- Sn substituting for Zn, with H added, near the a-Al<sub>2</sub>O<sub>3</sub>/a-InGaZn<sub>4</sub>O<sub>7</sub> interface, 6.8 Å into the amorphous InGaZn4O7 from interface 1: DFT-r2SCAN (remark: one site in one model; not checked against measurements) binding energy versus interstitial H 6.9 Å into amorphous InGaZn<sub>4</sub>O<sub>7</sub>, positive if bound, p-type limit with E<sub>F</sub> at the a-InGaZn<sub>4</sub>O<sub>7</sub> VBM -0.68 eV, binding energy relative to interstitial H 6.9 Å into amorphous InGaZn<sub>4</sub>O<sub>7</sub>, bound positive, midgap Fermi level of amorphous InGaZn<sub>4</sub>O<sub>7</sub> -0.68 eV, binding energy (positive if bound) relative to interstitial H 6.9 Å into the amorphous InGaZn<sub>4</sub>O<sub>7</sub>, Fermi level at the CBM of amorphous InGaZn<sub>4</sub>O<sub>7</sub> -0.68 eV